DFT results

Calculations on AgCd2GaSe4 [Cm] with PBEsol yield an E_f of -0.44 eV/atom.

Calculations on the cobalt platinum arsenide CoPtAs [P4/nmm] with PET-OMat-S (machine-learned potential) yield an E_f of -0.17 eV/atom.

With rev-vdW-DF2, we obtain for PdGeTe4 [P2/m] an E_f of -0.12 eV/atom.

Calculations on intermetallic Cr2FeGa [F-43m] with PBEsol (remark: doubtful) yield an E_f of 0.01 eV/atom.

Calculations on the sodium indium scandium selenide Na2InScSe4 [I-4] with HSE06 (remark: doubtful: it relaxed to a cell whose proportions differ from the given one's by over 8%) yield an E_f of -1.26 eV/atom.

With PBEsol+D3(BJ), we obtain for C7H3F2Sb [P21/m] an E_f of -0.07 eV/atom.

With PET-OMat-S (machine-learned potential), we obtain for intermetallic Ta3Nb2Ru3 [Cmmm] an E_f of -0.25 eV/atom.

Calculations on the aluminum sulfide Al3S4 [Cmmm] with PBEsol yield an E_f of -0.97 eV/atom.

With MACE-MPA-0 (machine-learned potential), we obtain for intermetallic YMn2Al2 [I4/mmm] (remark: not the ground state) an E_f of -0.21 eV/atom.

With PET-OMat-S (machine-learned potential), we obtain for intermetallic HfMnRhRu [P-42m] an E_f of -0.47 eV/atom.

Calculations on intermetallic ZrRhAu [I4mm] with vdW-DF-cx (remark: doubtful: it includes the strain energy of another functional's geometry) yield an E_f of -0.69 eV/atom.

Calculations on intermetallic Y4Zn2Al [R-3m] with r2SCAN+SOC (remark: doubtful: it includes the strain energy of another functional's geometry) yield an E_f of -0.26 eV/atom.

Calculations on the uranium tungsten nitride UWN4 [P4/mmm] with revTPSS (remark: doubtful: it includes the strain energy of another functional's geometry) yield an E_f of -0.36 eV/atom.

Calculations on Pb2CdH6 [I4/mmm] with WC yield an E_f of 0.34 eV/atom.

Calculations on ordered Cd0.375Zn0.625Se0.5Te0.5 [R3m] with r2SCAN yield an E_f of -0.63 eV/atom.

With HSE06, we obtain for BaNbAs2 [R-3m] (remark: doubtful: it includes the strain energy of another functional's geometry) an E_f of -0.80 eV/atom.

With PBEsol, we obtain for Cu4PbS4Se2Sn [Cm] an E_f of -0.28 eV/atom.

Calculations on the iron zinc silicide Fe2ZnSi [P4/mmm] with RPA@PBEsol (remark: doubtful: it includes the strain energy of another functional's geometry) yield an E_f of -0.08 eV/atom.

Calculations on Al6N5As [R3] with AM05 (remark: doubtful: it includes the strain energy of another functional's geometry) yield an E_f of -1.11 eV/atom.

With RPA@r2SCAN, we obtain for intermetallic Ta4V3W [P4/mmm] an E_f of 0.01 eV/atom.

Calculations on ordered V6WSi0.5Ge0.5 [Fm-3] with PBEsol yield an E_f of -0.21 eV/atom.

With r2SCAN, we obtain for intermetallic Co2ZnSn4 [R-3m] an E_f of 0.04 eV/atom.

Calculations on the magnesium zirconium oxide MgZrO3 [P4mm] with LDA (remark: doubtful: it includes the strain energy of another functional's geometry) yield an E_f of -3.12 eV/atom.

Calculations on Pd8Ga2Bi [C2/m] with PBEsol yield an E_f of -0.43 eV/atom.